Calculated properties

| Formula | Symmetry | System | Method | Remark | Result |
|---|---|---|---|---|---|
| Cr3 Rb1 S3 | P6₃/m, no. 176 | 300 K | r2SCAN meta-GGA | - | median free path (heat carriers) 12 nm; median speed (heat carriers) 2.0 km/s; median lifetime (heat carriers) 4.1 ps |
| Cd1 Se5 Zn4 | P3m1, no. 156 | - | r2SCAN meta-GGA | - | electronic permittivity 6.37; ionic permittivity 3.13; refractive index 2.52; birefringence 0.038; reflectance below the gap 0.187; electronic polarisability 36.6 Å³ per formula unit |
| K2 Pd1 Se2 | Immm, no. 71 | - | HSE06+SOC | - | undoped Seebeck coefficient with scattering by density of states (900 K) -305 μV/K |
| Ba2MnHfO6 | Fm-3m | - | r²SCAN+U | - | rms displacement along one axis at 298 K (Ba) 0.067 Å; rms displacement along one axis at 298 K (Mn) 0.050 Å; rms displacement along one axis at 298 K (Hf) 0.052 Å; rms displacement along one axis at 298 K (O) 0.073 Å |
| Cu1 H2 O12 Se4 Sr2 | P1̄, no. 2 | - | r2SCAN meta-GGA | - | vibrational free energy (50 K) 87 meV/atom; vibrational free energy (100 K) 85 meV/atom; vibrational free energy (200 K) 73 meV/atom; vibrational free energy (298 K) 54 meV/atom; vibrational free energy (600 K) -38 meV/atom; vibrational free energy (1000 K) -213 meV/atom |
| Mg2TeSe | P3m1 | - | r²SCAN+rVV10 | - | volume 30 Å³ per atom |
| La2 S5 Sn1 | Pbam, no. 55 | electrons in the conduction band | r²SCAN+SOC | The undoped crystal's own electrons and holes change the coefficient by 10 μV/K or more up to 10¹⁹ per cm³ at 600 K and up to 10¹⁹ at 900 K, and the second set's often at heavier doping and lower temperature too. Those values hang on the gap, and on giving electrons and holes the same relaxation time. r2SCAN usually makes a gap too narrow. HSE06 gives these bands a gap of 0.60 eV | highest power factor over relaxation time (300 K) 1.6 ×10¹⁰ W/(m K² s); highest power factor over relaxation time (600 K) 4.9 ×10¹⁰ W/(m K² s); highest power factor over relaxation time (900 K) 11 ×10¹⁰ W/(m K² s) |
| Ag1 Ba4 Cu1 O6 | Cmcm, no. 63 | 300 K | r2SCAN meta-GGA | - | cubic forces at classical thermal displacements percent of harmonic 19; four phonon percent of heat carrying phonons scattering 6; tunnelling percent of conductivity 9 |